orthorhombic Hf₂TaTiN₂ (space group Amm2, no. 38)
functional: PBEsol
enthalpy of formation: -1.3 eV per atom

cubic Ag₄HF₃ (space group Pm-3m, no. 221)
functional: PBEsol
enthalpy of formation: -0.5 eV per atom

cubic Mo₆RhAl (space group Pm-3, no. 200)
functional: PET-MAD-S 1.6 (machine-learned potential)
enthalpy of formation: -0.2 eV per atom

tetragonal Co₃NiGa₄Ge₄ (space group I-42m, no. 121)
functional: LDA
remark: not the ground state; doubtful: it includes the strain energy of another functional's geometry
enthalpy of formation: -0.2 eV per atom

rhombohedral HgMg₃S₂Te₂ (space group R3m, no. 160)
functional: optB88-vdW
remark: doubtful: it includes the strain energy of another functional's geometry
enthalpy of formation: -1.0 eV per atom

tetragonal YOs₂P₂ (space group I4/mmm, no. 139)
functional: r2SCAN+rVV10
enthalpy of formation: -0.9 eV per atom

Ba2CoSi (space group R3m)
functional: PET-OMat-S (machine-learned potential)
enthalpy of formation: -0.2 eV per atom

rhombohedral ordered AlP₀.₂Sb₀.₈ (space group R3m, no. 160)
functional: LDA
remark: doubtful: it includes the strain energy of another functional's geometry
enthalpy of formation: -0.2 eV per atom

tetragonal CoPt₅Ni₂ (space group I4/mmm, no. 139)
functional: LDA
remark: doubtful: it includes the strain energy of another functional's geometry
enthalpy of formation: 0.0 eV per atom

PbSn3S4 (space group Cmmm)
functional: r2SCAN
enthalpy of formation: -0.5 eV per atom

rhombohedral CeNiO₃ (space group R-3c, no. 167)
functional: r2SCAN
remark: not the ground state; doubtful
enthalpy of formation: -2.5 eV per atom

tetragonal Rb₂YbCl₄ (space group I4/mmm, no. 139)
functional: r2SCAN
enthalpy of formation: -2.4 eV per atom

La3As2Se (space group Immm)
functional: LAK
remark: doubtful: it includes the strain energy of another functional's geometry
enthalpy of formation: -1.9 eV per atom

defect chalcopyrite CdGa₂S₄
functional: MACE-MPA-0 (machine-learned potential)
enthalpy of formation: -0.7 eV per atom

orthorhombic Ca₄MgS₅ (space group Immm, no. 71)
functional: PBEsol
enthalpy of formation: -2.1 eV per atom

orthorhombic RuCu₂ (space group Cmcm, no. 63)
functional: LDA+SOC
remark: doubtful: it includes the strain energy of another functional's geometry
enthalpy of formation: 0.3 eV per atom

SrCaZnTe3 (space group Cmcm)
functional: r2SCAN
enthalpy of formation: -1.4 eV per atom

Au2ZnSnTe4 (space group I-4)
functional: optPBE-vdW
enthalpy of formation: -0.2 eV per atom

cubic TiCu₂Ga (space group Fm-3m, no. 225)
functional: PET-OMat-S (machine-learned potential)
enthalpy of formation: -0.2 eV per atom

rhombohedral W₂C (space group R-3m, no. 166)
functional: GAM
enthalpy of formation: 0.3 eV per atom
measured: W2C (hexagonal): formation enthalpy = -26.4 kJ/mol (298 K)

hexagonal HfZrCTe (space group P6₃mc, no. 186)
functional: r2SCAN
enthalpy of formation: -1.0 eV per atom

orthorhombic PbGe₃Si (space group Imm2, no. 44)
functional: PBEsol
enthalpy of formation: 0.2 eV per atom

tetragonal Cs₄TlBr₅ (space group I4, no. 79)
functional: PBEsol
enthalpy of formation: -1.7 eV per atom

monoclinic YAgS₂ (space group C2/m, no. 12)
functional: r2SCAN
enthalpy of formation: -1.6 eV per atom

MoFe5 (space group C2/m)
functional: PET-OMat-S (machine-learned potential)
enthalpy of formation: 0.0 eV per atom

monoclinic Cd₂Zn₂TeS₃ (space group Cm, no. 8)
functional: r2SCAN+D4
enthalpy of formation: -0.8 eV per atom

orthorhombic MgGaNO (space group Pca2₁, no. 29)
functional: PBEsol
enthalpy of formation: -1.5 eV per atom

In2PSb (space group P3m1)
functional: PBEsol+D3
remark: doubtful: it includes the strain energy of another functional's geometry
enthalpy of formation: -0.1 eV per atom

cubic Hf₃TaP (space group Pm-3m, no. 221)
functional: PBEsol
enthalpy of formation: 0.0 eV per atom

tetragonal Cu₂MnSbS₄ (space group I-42m, no. 121)
functional: rMS-RPBEl
enthalpy of formation: -0.2 eV per atom

LiNbO3-type ZnPbO3 (space group R3c)
functional: AM05
enthalpy of formation: -1.0 eV per atom

trigonal Zr₂Sn₃S₁₀ (space group P-3m1, no. 164)
functional: r2SCAN+D3(BJ)
enthalpy of formation: -1.1 eV per atom